First-principles data

| formula | space group | case | theory | result |
|---|---|---|---|---|
| V2SSe3 | Pmn21 | - | rev-vdW-DF2 | spin polarisation near the Fermi level 2.29 %; largest spin moment on one atom 0.545 μB |
| AcFeO₆Cl | P312 | - | rSCAN | spin polarisation near the Fermi level -98.29 %; largest spin moment on one atom 1.736 μB |
| ReCo₃ | P6₃/mmc | - | WC | spin polarisation near the Fermi level -1.16 %; largest spin moment on one atom 0.114 μB |
| Fe₃Co₃Ni | I4mm | (110) in-plane biaxial strain of +2.4% | DFT (r2SCAN) | spin polarisation near the Fermi level -60.93 %; largest spin moment on one atom 2.921 μB; energy relative to the unstrained cell 2.542 meV/atom; mean in-plane stress, positive in tension 1.411 GPa |